DFT results

| crystal | system | theory | transition-state Bader charge of the reacting Ru atom [e] | transition-state Bader charge of the reacting C atom [e] | transition-state Bader charge of the reacting S atom [e] |
|---|---|---|---|---|---|
| bare Ru(0001) | reaction C2H5S* → C2H5* + S* at a full inhibitor layer of diethyl sulfide (bound by Et2S → C2H5S* + C2H5*; 2.5 per nm²), 1.57 nm² cell | r²SCAN+rVV10 | 0.12 | -0.14 | -0.43 |